DFT results

15 atomic planes of Ta-terminated cubic (rock-salt) TaN(111) sandwiched between two fcc Ir(111) electrodes, layers named in order from the bottom, domain matching 4:3:4 in surface cells, strain within 0.7%, close-packed rows offset in azimuth by 30° then 30° relative to the preceding layer, two leads crystallographically aligned by r2SCAN (remark: an idealized interface; a lower structure may exist) => interlayer separation, TaN to upper iridium 2.22 Å, shortest interfacial N-Ir distance, TaN to top Ir 3.57 Å, shortest interfacial Ta-Ir distance, TaN to top Ir 2.47 Å
the bcc W(110) / 6 atomic planes of Ta-terminated anti-CdI2-type Ta2N(0001) / bcc W(110) junction, listed from the bottom up, matched at 9:8:9 surface cells, strained by up to 2.1%, close-packed rows parallel by r2SCAN (remark: an idealized interface) => interlayer distance from the underlying W to the Ta2N 2.35 Å, min. W-N interatomic distance, W/Ta2N (bottom interface) 3.73 Å, min. W-Ta interatomic distance, W/Ta2N (bottom interface) 2.75 Å
the CsCl-type RuAl(110) / 7 atomic planes of Ta-terminated rock-salt TaN(111) / CsCl-type RuAl(110) junction, listed from the bottom up, matched at 8:12:8 surface cells, strained by up to 3%, each crystal's close-packed rows turned from the last one's by 7° then 7° by r2SCAN (remark: an idealized interface) => interlayer distance between TaN and the upper RuAl 2.28 Å, minimum N-Al distance at the interface between the TaN and the upper RuAl 3.64 Å, minimum N-Ru distance at the interface between the TaN and the upper RuAl 3.41 Å, minimum Ta-Al distance at the interface between the TaN and the upper RuAl 2.74 Å, minimum Ta-Ru distance at the interface between the TaN and the upper RuAl 2.46 Å
C11b WSi2(110)/C11b WSi2(110) contact with 7 atomic layers of N-terminated B1 TiN(111) inserted at the interface, bottom-up layer order, 3:7:3 surface meshes in the common cell, largest strain 1%, in-plane misorientation of close-packed rows 19° between layers 1 and 2 and 19° between layers 2 and 3 by r2SCAN (remark: an idealized interface) => interlayer distance between TiN and the upper WSi2 1.65 Å, minimum N-Si distance at the interface between the TiN and the upper WSi2 1.82 Å, minimum N-W distance at the interface between the TiN and the upper WSi2 2.09 Å, minimum Ti-Si distance at the interface between the TiN and the upper WSi2 2.96 Å, minimum Ti-W distance at the interface between the TiN and the upper WSi2 2.82 Å